DFT results

| compound | space group | system | theory | remark | result |
|---|---|---|---|---|---|
| Al3GaN3P | Amm2 | neutral N-on-P antisite, 64-atom cell | BEEF-vdW | - | theoretical energy gap between occupied and unoccupied states 0.000 eV |
| LaAgCdP2 (lanthanum silver cadmium phosphide) | P3m1 | neutral Cd-on-P antisite (next to 1 Ag, 3 Cd and 3 La), 30-atom cell | LDA | - | theoretical energy gap between occupied and unoccupied states 0.000 eV |
| scrutinyite-type SnO2 | - | Be atom occupying a Sn lattice site, 1 in 8 | DD-RSH-CAM | - | theoretical energy gap between occupied and unoccupied states 3.675 eV; total spin magnetic moment of the cell 2 Bohr magnetons; maximum local spin moment 0.860 Bohr magnetons |
| PdSe2 | Pbca | - | HSE | - | theoretical energy gap between occupied and unoccupied states 0.000 eV |
| CuAu-ordered InCuS2 | - | Re atom occupying an In lattice site, 1 in 8 | B3LYP | - | theoretical energy gap between occupied and unoccupied states 1.059 eV |
| BaCuN (barium copper nitride) | P42/mmc | neutral Ba vacancy, 24-atom cell | HSE | - | theoretical energy gap between occupied and unoccupied states 0.000 eV |
| RuAl2 | I4/mmm | Ta substituting for Ru, 1 in 9 | HSE | - | theoretical energy gap between occupied and unoccupied states 0.000 eV |
| SrCaAuN (strontium calcium gold nitride) | P21/m | Mg atom occupying a Ca lattice site, 1 in 8 | r2SCAN+rVV10 | - | theoretical energy gap between occupied and unoccupied states 0.000 eV |
| ordered PbSnS1.75Se0.25 | Pm | neutral S vacancy (site 7 of 7), 32-atom cell | optB88-vdW | - | theoretical energy gap between occupied and unoccupied states 0.000 eV |
| SnGe5 | P3m1 | neutral Ge-on-Sn antisite (site 1 of 2), 48-atom cell | HSE | - | theoretical energy gap between occupied and unoccupied states 0.122 eV |
| Sb3O4Cl | P2/c | neutral Sb vacancy (3-fold site), 32-atom cell | DD-RSH-CAM | - | theoretical energy gap between occupied and unoccupied states 2.049 eV; total spin magnetic moment of the cell 1 Bohr magnetons; maximum local spin moment 0.154 Bohr magnetons |
| ordered Sn0.4Ge0.2Si0.4 | C2/m | - | SOGGA11 | - | theoretical energy gap between occupied and unoccupied states 0.000 eV |
| Zn2BiVO6 (zinc bismuth vanadium oxide) | P-1 | As atom occupying an O lattice site (site 1 of 6), 1 in 24 | GGA-PBEsol | - | theoretical energy gap between occupied and unoccupied states 0.245 eV |
| MgPbSn4Se6 (magnesium lead tin selenide) | P2/m | neutral O at an interstitial site, 24-atom cell | r²SCAN | - | theoretical energy gap between occupied and unoccupied states 0.060 eV |
| In6PAs4Sb | P3m1 | - | vdW-DF3-opt2 | - | theoretical energy gap between occupied and unoccupied states 0.000 eV |
| FeSi-type RuSi | P213 | Li atom occupying a Ru lattice site, 1 in 16 | GGA-PBEsol | - | theoretical energy gap between occupied and unoccupied states 0.000 eV |
| Eu2H3Cl | P-3m1 | neutral H vacancy (12-fold site), 24-atom cell | GGA-PBEsol | - | theoretical energy gap between occupied and unoccupied states 0.000 eV |
| AgIn2Po3At | P1 | - | optB88-vdW | - | theoretical energy gap between occupied and unoccupied states 0.000 eV |
| LiSrHTa2O7 | Ama2 | Ru substituting for Ta (6-fold site), 25% Ru | HSE | - | theoretical energy gap between occupied and unoccupied states 1.088 eV; total spin magnetic moment of the cell 3 Bohr magnetons |
| ordered HfSe1.2Te0.8 | - | Bi atom occupying a Te lattice site (site 3 of 4) in a sheet, 1 in 8 | HSE | - | theoretical energy gap between occupied and unoccupied states 0.000 eV |
| RaPdO3 | P63mc | neutral Pd vacancy, 30-atom cell | HISS | - | theoretical energy gap between occupied and unoccupied states 1.059 eV; total spin magnetic moment of the cell 4 Bohr magnetons; maximum local spin moment 0.817 Bohr magnetons |
| CdSe | Fm-3m | Cu substituting for Cd, 1 in 16 | vdW-DF3-opt2 | - | theoretical energy gap between occupied and unoccupied states 0.000 eV |
| CdAs2 (cadmium arsenide) | I4122 | Nb atom occupying a Cd lattice site, 1 in 8 | DD-RSH-CAM | doubtful: the moment doesn't fit the electron count, so bands are partly filled on this k-mesh | theoretical energy gap between occupied and unoccupied states 0.000 eV; total spin magnetic moment of the cell 2 Bohr magnetons; maximum local spin moment 1.403 Bohr magnetons |
| In6NAs5 | Cm | - | MS1 | - | theoretical energy gap between occupied and unoccupied states 0.038 eV |